| crystal | symmetry | theory | remark | excess enthalpy over a mechanical mixture of I4/mmm Cs2GeF2Cl4 and I4/mmm Cs2GeF2Br4 [meV atom⁻¹] |
|---|---|---|---|---|
| Cs2GeF2Br3Cl | Fmm2, No. 42 | PET-MAD-S 1.6 (machine-learned potential) | doubtful: the cell and its end members may not have kept one structure | 2.413 |